Computed values

transition-state theory on r2SCAN+rVV10 run on single Os adatom on the Ir(100) surface (remark: this method missed its lab check on barriers; the prefactor is assumed, and may be tenfold off) finished: exchange rate per path with a surface atom at 25 °C = 250 s⁻¹, exchange rate per path with a surface atom at 100 °C = 25000 s⁻¹, exchange rate per path with a surface atom at 250 °C = 4.7e+06 s⁻¹, exchange rate per path with a surface atom at 400 °C = 8.5e+07 s⁻¹
transition-state theory on RPBE with r2SCAN+rVV10's prefactor run on a single Cu adatom on Au(111) under 1.5% of biaxial tension (remark: not checked against measurements; the prefactor is assumed, and may be tenfold off) finished: exchange rate per path with a surface atom at 25 °C = 76000 s⁻¹, exchange rate per path with a surface atom at 100 °C = 2.5e+06 s⁻¹, exchange rate per path with a surface atom at 250 °C = 1.4e+08 s⁻¹, exchange rate per path with a surface atom at 400 °C = 1.3e+09 s⁻¹
transition-state theory on PBEsol with r2SCAN+rVV10's prefactor run on Mo/Al(111) (single adatom, 1.5% biaxial tensile strain) (remark: not checked against measurements; functionals disagree on its spin; the prefactor is assumed, and may be tenfold off; only a scale, as the barrier is under 3 kT) finished: exchange rate per path with a surface atom at 250 °C = 2.2e+11 s⁻¹, exchange rate per path with a surface atom at 400 °C = 4.1e+11 s⁻¹
transition-state theory on r2SCAN+rVV10 with PBEsol's prefactor run on a single Y adatom on Rh(110) (remark: this method missed its lab check on barriers; the slab's magnetism may be an artefact; the prefactor is assumed, and may be tenfold off) finished: exchange rate per path with a surface atom at 25 °C = 4200 s⁻¹, exchange rate per path with a surface atom at 100 °C = 210000 s⁻¹, exchange rate per path with a surface atom at 250 °C = 1.8e+07 s⁻¹, exchange rate per path with a surface atom at 400 °C = 2.1e+08 s⁻¹
transition-state theory on r2SCAN+rVV10 run on single Co adatom on Ta(110) with Cu in a quarter of its top layer (remark: not checked against measurements; the adatom is metastable, as it's lower once it enters or rearranges the surface; functionals disagree on its spin; the added element's arrangement is assumed; the prefactor is assumed, and may be tenfold off) finished: exchange rate per path with a surface atom at 25 °C = 92 s⁻¹, exchange rate per path with a surface atom at 100 °C = 13000 s⁻¹, exchange rate per path with a surface atom at 250 °C = 3.8e+06 s⁻¹, exchange rate per path with a surface atom at 400 °C = 8.9e+07 s⁻¹
transition-state theory on PBEsol with r2SCAN+rVV10's prefactor run on a single Mo adatom on Cu(111) with Ti in a quarter of its top layer (remark: not checked against measurements; the added element's arrangement is assumed; the prefactor is assumed, and may be tenfold off) finished: exchange rate per path with a surface atom at 25 °C = 3.0 s⁻¹, exchange rate per path with a surface atom at 100 °C = 880 s⁻¹, exchange rate per path with a surface atom at 250 °C = 570000 s⁻¹, exchange rate per path with a surface atom at 400 °C = 2.1e+07 s⁻¹